{"compound": "amorphous In-Ga oxide (In:Ga = 1:5)", "system": "O atom (neighbours Ga at 1.84 Å (which has 4 O), Ga at 1.99 Å (5 O), In at 2.19 Å (5 O); H at 1.93 Å; 1.93 Å from the defect) at interstitial H (charge 0; as H on metal; nearest metals Ga at 2.1 Å, Ga at 2.2 Å, Ga at 2.9 Å, Ga at 2.9 Å and In at 3.1 Å)", "method": "HSE06 on r²SCAN geometries", "remark": "a learned potential made the glass; the structure isn't a minimum in HSE06; this form is never the stable one in HSE06", "¹⁷O a_iso [MHz]": -66.0, "principal ¹⁷O HFCC (smallest in magnitude) [MHz]": -32.0, "principal ¹⁷O HFCC (middle in magnitude) [MHz]": -33.0, "largest-magnitude principal component of the oxygen-17 hyperfine interaction [MHz]": -133}
{"compound": "Ga-Zn-O in the amorphous phase (Ga:Zn at. ratio 1:5)", "system": "O atom (neighbours Ga at 1.84 Å (which has 3 O), Ga at 1.87 Å (4 O), Zn at 1.97 Å (4 O); 3.18 Å from the defect) at an O vacancy holding one H (charge 0; as H on metal; the missing O was bonded to 1 Ga and 2 Zn; nearest metals Zn at 1.8 Å, Zn at 2.1 Å, Zn at 2.7 Å, Zn at 2.8 Å and Ga at 2.8 Å)", "method": "HSE06 on r²SCAN geometries", "remark": "not checked against measurements; a learned potential made the glass; the structure isn't a minimum in HSE06; this form is never the stable one in HSE06", "¹⁷O a_iso [MHz]": -59.1, "principal ¹⁷O HFCC (smallest in magnitude) [MHz]": -42.2, "principal ¹⁷O HFCC (middle in magnitude) [MHz]": -43.0, "largest-magnitude principal component of the oxygen-17 hyperfine interaction [MHz]": -92.1}
{"compound": "amorphous phase of In-Ga-Zn-O with 1:1:2 cation stoichiometry", "system": "O atom (neighbours Ga at 1.85 Å (which has 4 O), Ga at 1.86 Å (5 O), Zn at 2.05 Å (4 O); H at 2.14 Å; 2.14 Å from the defect) at interstitial H (charge 0; as H on metal; nearest metals Zn at 1.8 Å, Ga at 2.7 Å, Zn at 2.9 Å, In at 2.9 Å and In at 3.2 Å)", "method": "r2SCAN", "remark": "a learned potential made the glass; the structure isn't a minimum in HSE06; this form is never the stable one in HSE06", "¹⁷O a_iso [MHz]": -48.3, "principal ¹⁷O HFCC (smallest in magnitude) [MHz]": -34.1, "principal ¹⁷O HFCC (middle in magnitude) [MHz]": -34.2, "largest-magnitude principal component of the oxygen-17 hyperfine interaction [MHz]": -76.7}
{"compound": "amorphous InGaZnO4 of low density (4.75 g/cm³)", "system": "O atom (neighbours Ga at 1.84 Å (which has 4 O), Zn at 1.88 Å (3 O), In at 2.12 Å (5 O); 2.65 Å from the defect) at interstitial H (charge 0; as H on metal; nearest metals Zn at 1.6 Å, Ga at 3.5 Å, Ga at 4.1 Å, Ga at 4.2 Å and In at 4.4 Å)", "method": "r2SCAN", "remark": "a learned potential made the glass; this form is never the stable one in HSE06", "¹⁷O a_iso [MHz]": -43.0, "principal ¹⁷O HFCC (smallest in magnitude) [MHz]": -13.0, "principal ¹⁷O HFCC (middle in magnitude) [MHz]": -14.0, "largest-magnitude principal component of the oxygen-17 hyperfine interaction [MHz]": -101}